amorphous phase of InGaZnO4 (3 K/ps quench), O atom (bonded to 2 Ga and 1 Zn at 1.84 to 1.98 Å), defect-free quenched configuration #3 by LAK on r²SCAN geometries (remark: such values missed their lab check; a learned potential made the glass) -> ¹⁷O C_Q 4.40 MHz